Simulation summary

PBE run on magnesium plumbide (Mg2Pb) in Fm-3m, cubic, (110) face, film thickness 14.7 Å finished: mean nearest-neighbour (NN) spacing = 2.967 Å, film thickness measured between the outermost atomic centers = 12.73 Å, minimum nearest-neighbour distance = 2.919 Å
r²SCAN+D3(BJ) run on rhombohedral bismuth(III) selenide in R-3m, rhombohedral, freestanding sheet, layer number N = 1 finished: mean nearest-neighbour (NN) spacing = 2.894 Å, geometric thickness (center to center of the outermost atoms) = 7.002 Å, unit cell dimension a = 4.131 Å
r²SCAN run on AlSb, (110) film, about 9 Å thick, with As for the outermost Sb finished: mean nearest-neighbour (NN) spacing = 2.519 Å, geometric thickness (center to center of the outermost atoms) = 6.503 Å, nearest-neighbor distance between a substituted site and the rest of the film = 2.454 Å
PBE+D3(BJ) run on stannous oxide (SnO) in Pmn21, orthorhombic, freestanding sheet, 2 ML finished: mean nearest-neighbour (NN) spacing = 2.152 Å, geometric thickness (center to center of the outermost atoms) = 8.465 Å, mean interlayer d-spacing = 5.775 Å